Calculations on a vacancy of O in alpha-Al2O3 [R-3c] (charge +1, spin 1/2, about C2 symmetry, nucleus: O with 4 Al at 1.83 to 2.02 Å, 3.48 Å from the atom with the most spin, mean of 2 alike) with PBEsol on HSE06 geometries yield an isotropic ¹⁷O hyperfine coupling a of -11.1 MHz, an axial ¹⁷O hyperfine coupling b (A∥ = a + 2b) of -2.29 MHz, a quadrupole coupling eQVzz/h of ¹⁷O of 2.13 MHz and a net spin on the atom (in its Voronoi cell) of 0.024 electrons.
Calculations on adsorbed MoCl5 on alpha-cristobalite SiO2(101), 4.9 single SiOH/nm² (coverage 0.61 per nm², intact) with RPBE-D3//r2SCAN+rVV10 (remark: the same calculation in r2SCAN+rVV10 missed its lab check) yield an adsorption energy (negative if bound) of -0.71 eV.
With transition-state theory on rev-vdW-DF2//r2SCAN+rVV10, we obtain for the reaction [C4H9S]* + Hf(NEtMe)4 → NEtMe* + [C4H9S]Hf(NEtMe)3 (Hf(NEtMe)4 = tetrakis(ethylmethylamido)hafnium) at a full inhibitor layer of butanethiol (bound by BuSH → C4H9S* + ½ H2; 5.7 per nm²), less one molecule per cell, on bare Ru(0001) (1.57 nm² cell, gas at 10 Pa) (remark: not checked against measurements; from a constrained structure, not a true saddle; the final products' energy is unknown; with estimated vibrations) a log10 of the net rate per site in s⁻¹, ignoring competing reactions (150 °C) of -72.7, a log10 of the net rate per site in s⁻¹, ignoring competing reactions (250 °C) of -60.1 and a log10 of the net rate per site in s⁻¹, ignoring competing reactions (350 °C) of -51.6.
With DFT (PBEsol), we obtain for the band of the symmetric N-H stretch of NH2 bonded to Si (2 modes per cell) at the reacting site after the step N-H* + Hf(NMe2)4 → N-Hf(NMe2)3* + HNMe2 on β-Si3N4(0001) functionalized with NH2 at 6.0/nm² and NH at 6.0/nm² (1.5 nm² cell) (remark: the product may have lower forms) a mean length of the stretching bonds of 1.023 Å.
With LAK on r2SCAN geometries, we obtain for an O atom (bonded to 1 In and 2 Ga at 1.82 to 2.11 Å) in amorphous In-Ga-Zn oxide (In:Ga:Zn = 2:2:1) (defect-free, quenched sample 2) (remark: such values missed their lab check; a learned potential made the glass) a quadrupole coupling C_Q of ¹⁷O of 4.40 MHz.
Calculations on Si migration by the vacancy mechanism in anatase TiO2 [I41/amd] (path: the lowest for long-range travel along one line, on Ti's site, paired with a vacancy of Ti, charge -4) with DFT (PBEsol) (remark: a rival form or path lies close; not checked against measurements) yield a lowest principal value of the saddle's elastic dipole less the ground state's orientation average (positive if it expands the crystal) of -5.7 eV, a middle principal value of the saddle's elastic dipole less the ground state's orientation average (positive if it expands the crystal) of -5.3 eV and a highest principal value of the saddle's elastic dipole less the ground state's orientation average (positive if it expands the crystal) of 9.4 eV.
With r2SCAN meta-GGA, we obtain for an O atom (bonded to 2 Ga and 1 Zn; 3.23 Å from the defect) at an O vacancy (charge 0; the missing O was bonded to 1 In, 1 Ga and 2 Zn; nearest metals Ga at 1.6 Å, Zn at 1.8 Å, In at 2.2 Å, Zn at 2.6 Å and Ga at 3.5 Å) in a-InGaZnO4 at a low density of 5.53 g/cm³ (remark: such values missed their lab check; a learned potential made the glass) a quadrupole coupling C_Q of ¹⁷O of 4.78 MHz and a field-gradient asymmetry η of 0.79.
With harmonic transition-state theory on r2SCAN+rVV10//rev-vdW-DF2, we obtain for the bond-breaking step HCOOH* → HCOO* + H* on fluorine-precovered iridium (111), 11.6 F nm⁻² (1.03 nm² cell) (remark: the same calculation in rev-vdW-DF2 missed its lab check on clean surfaces' barriers; the barrier may be too high, as the path starts above the reactants' lowest state) a log10 of the forward rate constant in s⁻¹ (200 °C) of 3.5, a log10 of the forward rate constant in s⁻¹ (300 °C) of 5.2, a log10 of the forward rate constant in s⁻¹ (400 °C) of 6.3 and a log10 of the backward rate constant in s⁻¹ (300 °C, per site at unit coverages) of 3.4.
Calculations on NH2NH* decomposition to NHNH* + H* over Mo/N-terminated β-Mo2N(001) with rev-vdW-DF2 (remark: this method missed its lab check) yield an activation barrier from the adsorbed reactant of 0.77 eV.
Calculations on an H atom (neighbours Ga at 1.69 Å (which has 4 O), Ga at 1.72 Å (3 O); nearest O at 2.54 and 2.59 Å) at an O vacancy holding one H (charge 0; as H on metal; the missing O was bonded to 3 Ga; nearest metals Ga at 1.6 Å, Ga at 2.0 Å, Ga at 2.1 Å, Ga at 3.3 Å and Ga at 3.4 Å) in a-Ga2O3 with r2SCAN meta-GGA (remark: a learned potential made the glass; this form is never the stable one in HSE06) yield a net s spin on the atom (in its PAW sphere) of 0.027 electrons.
Calculations on substitutional silver on the magnesium site (Ag_Mg) in MgO (charge -1, no free-carrier scattering, 1e20 defects/cm³) with r2SCAN + T-matrix and Boltzmann transport (remark: this method missed its lab check on dopants that give free carriers; the defect's scattering is probably a little low) yield a mean phonon-defect scattering rate from the force-constant change alone (2 THz) of 0.28 ns⁻¹, a mean phonon-defect scattering rate from the force-constant change alone (3 THz) of 1.5 ns⁻¹, a mean phonon-defect scattering rate from the force-constant change alone (4 THz) of 5.5 ns⁻¹, a mean phonon-defect scattering rate from the force-constant change alone (6 THz) of 110 ns⁻¹, a mean phonon-defect scattering rate from the force-constant change alone (8 THz) of 110 ns⁻¹ and a mean phonon-defect scattering rate from the force-constant change alone (12 THz) of 170 ns⁻¹.
Calculations on SiCl3CH2CHCH2(a) → SiCl2CH2CHCH2(a) + Cl(a) on CoSi(100)-Co/Si with r2SCAN+rVV10//rev-vdW-DF2 (remark: the same calculation in rev-vdW-DF2 missed its lab check; an adsorbed state has a lower form, perhaps behind a barrier; DFT didn't follow the whole path; the slab's lower magnetic state isn't used) yield an activation barrier from the adsorbed reactant of 0.27 eV.